DFT results

silver chromium disulfide (AgCrS2) (R3m, #160), neutral sulfur vacancy defect (VS), lattice site 3a (0 0 0.42), μ_S at the S-rich limit by r2SCAN meta-GGA -> formation energy E_f 2.65 eV
FeCo2Ge2 (iron cobalt germanide) (Pmma, #51), neutral germanium vacancy defect (VGe), germanium-rich environment, lattice site 2f at (x, y, z) = (0.25, 0.5, 0.8) by r2SCAN meta-GGA (remark: ends as Co on Ge's site beside a vacancy of Co) -> formation energy E_f 1.75 eV
Mo3RhB3 (molybdenum rhodium boride) (Cmcm, #63), neutral boron vacancy defect (VB), Wyckoff position 8f (0, 0.41, 0.61), in the B-rich limit by r2SCAN meta-GGA -> formation energy E_f 1.49 eV
PdAsS (P213, #198), neutral sulfur vacancy defect (VS), S-rich by r2SCAN meta-GGA -> formation energy E_f 1.53 eV